First-principles data

According to RPBE at r2SCAN's lattice, substitutional oxygen complexed with substitutional sulfur in diamond (carbon) (Cs-symmetric defect, net charge +1) has an average distance between the defect O atom and 2 neighboring C atoms of 1.402 Å and an average distance between the defect S atom and 3 neighboring C atoms of 1.697 Å.